Computed values

IrCoIn2 (P4/mmm); MACE-MPA-0 (machine-learned potential); lowest zone-centre optic mode frequency (negative when imaginary): 108.0 cm^-1
Cr7Ge (Pm-3, no. 200); HSE06; lowest zone-centre optic mode frequency (negative when imaginary): 149.0 cm^-1
ordered KSbS0.5Se1.5 (P1, no. 1); SevenNet-l3i5 (machine-learned potential); lowest zone-centre optic mode frequency (negative when imaginary): 30.75 cm^-1
Tl2MnF4 (I4/mmm); SevenNet-0 (machine-learned potential); lowest zone-centre optic mode frequency (negative when imaginary): 24.35 cm^-1
LuTaS4 (P2/m); rVV10; lowest zone-centre optic mode frequency (negative when imaginary): -124.9 cm^-1
RhFeCrGe (F-43m, no. 216); PBEsol; lowest zone-centre optic mode frequency (negative when imaginary): 180.4 cm^-1
C5H8NO3PS (P2_1/c, no. 14), pressure: 1.5 GPa; rVV10; lowest zone-centre optic mode frequency (negative when imaginary): 61.72 cm^-1
Cr3V2 (I4/mmm, no. 139); PET-OMat-S (machine-learned potential); lowest zone-centre optic mode frequency (negative when imaginary): 127.6 cm^-1
LiAlSe2 (lithium aluminum diselenide) (R3m, no. 160); SevenNet-0 (machine-learned potential); lowest zone-centre optic mode frequency (negative when imaginary): 66.91 cm^-1
C4H5N3O5 (P-1, no. 2); rVV10; lowest zone-centre optic mode frequency (negative when imaginary): 68.12 cm^-1
α-NbO2 (I41/a), +2.4% shear strain between [001] and [110]; PBEsol; lowest zone-centre optic mode frequency (negative when imaginary): 65.05 cm^-1
Bi2AgPd9 (P4/mmm, no. 123); PET-MAD-S 1.6 (machine-learned potential); lowest zone-centre optic mode frequency (negative when imaginary): 52.22 cm^-1
NbMo4N4 (I4/m, no. 87); PBEsol; lowest zone-centre optic mode frequency (negative when imaginary): -133.4 cm^-1
Co5Ti (F-43m, no. 216); PBEsol (remark: doubtful); lowest zone-centre optic mode frequency (negative when imaginary): 81.97 cm^-1
HgCd5SSe5 (P3m1, no. 156); PET-MAD-S 1.6 (machine-learned potential); lowest zone-centre optic mode frequency (negative when imaginary): 21.05 cm^-1
SnLa4PTe2 (P2/m, no. 10); HSE06; lowest zone-centre optic mode frequency (negative when imaginary): 64.32 cm^-1
AuPdSb2 (P-3m1, no. 164); MACE-MPA-0 (machine-learned potential); lowest zone-centre optic mode frequency (negative when imaginary): 46.09 cm^-1
C6H2F4 (P21/c), at 8 GPa; PET-OMat-S+D3(BJ) (machine-learned potential); lowest zone-centre optic mode frequency (negative when imaginary): 76.20 cm^-1
Ag2PdO2 (Immm), +2% biaxial strain in the (010) plane; PET-MAD-S 1.6 (machine-learned potential); lowest zone-centre optic mode frequency (negative when imaginary): 41.97 cm^-1
Zr5MoCu2 (I4/mmm); MACE-MPA-0 (machine-learned potential); lowest zone-centre optic mode frequency (negative when imaginary): 34.87 cm^-1
CoRuTi2Sb2 (R3m, no. 160); SevenNet-0 (machine-learned potential); lowest zone-centre optic mode frequency (negative when imaginary): 66.06 cm^-1
Al9NiMoTa (R3, no. 146); EAM (force field) (remark: doubtful: it relaxed to a cell whose proportions differ from the given one's by over 8%); lowest zone-centre optic mode frequency (negative when imaginary): 49.75 cm^-1
AlCuNi2 (P2/m, no. 10); MACE-MPA-0 (machine-learned potential); lowest zone-centre optic mode frequency (negative when imaginary): 79.44 cm^-1
MoWNbSe6 (P3m1, no. 156); GFN1-xTB (tight binding) (remark: doubtful: it relaxed to a cell whose proportions differ from the given one's by over 8%); lowest zone-centre optic mode frequency (negative when imaginary): 16.29 cm^-1
Au8Pt (I4/mmm, no. 139); PET-OMAD-S (machine-learned potential); lowest zone-centre optic mode frequency (negative when imaginary): 73.58 cm^-1
La3CaSe4 (Cmmm, no. 65); r²SCAN; lowest zone-centre optic mode frequency (negative when imaginary): 53.69 cm^-1
TiTlAg3S4 (P-43m, no. 215); BLYP; lowest zone-centre optic mode frequency (negative when imaginary): 35.13 cm^-1
C5H5Br2N (Pca2_1, no. 29); r²SCAN+D3(BJ); lowest zone-centre optic mode frequency (negative when imaginary): 19.79 cm^-1
Mg2Mn4Se4TeS (Cm); PET-OMat-S (machine-learned potential); lowest zone-centre optic mode frequency (negative when imaginary): 45.53 cm^-1
Cd2ZnTi (P4/mmm, no. 123); HSE06; lowest zone-centre optic mode frequency (negative when imaginary): 84.87 cm^-1
BiCdIn (Pnma, no. 62); MACE-MPA-0 (machine-learned potential); lowest zone-centre optic mode frequency (negative when imaginary): 12.07 cm^-1
RuTiSb2O8 (Amm2, no. 38); SevenNet-0 (machine-learned potential); lowest zone-centre optic mode frequency (negative when imaginary): -44.66 cm^-1